Computed values

Crystal & System & Method & Remark & Chemical shift of the Ga 2p3/2 binding energy referenced to Ga bonded to 3 C in trimethylgallium (TMG) vapor [eV] \\
\hline
Si(100)-(2×1), with one OH and one H on each dimer, and every OH on the same side of the row & Ga atom (bonded to 3 C, and to O of the surface) of intact adsorbed GaMe3, coverage 0.85 per nm² & PBEsol ΔSCF on r²SCAN+rVV10 geometries & not checked against measurements & -2.32 \\